Simulation summary

anatase TiO2 (I4_1/amd), N-on-O substitution paired with a N-on-O substitution, charge +2
functional: r2SCAN
remark: such values missed their lab check, which had only other elements
mean initial-state Ti 2p binding energy shift of 2 atoms at 2.0 Å from the defect centre, relative to the pristine crystal: -0.60 eV
mean initial-state Ti 2p binding energy shift of 2 atoms at 3.3 Å from the defect centre, relative to the pristine crystal: -0.03 eV